First-principles data

Compound; Case; Theory; Computed band gap (at the transition state) [eV]
polar orthorhombic ZrO2 (Pca2₁) with N on 3.12% of anion sites, charge-compensated by vacancies on 1.56% of O sites; (001) film at -2% biaxial strain, Zr32O61N2 cell, lowest unconstrained path found for polarization reversal in 32 formula units; HSE06 on r2SCAN+rVV10 geometries; 4.86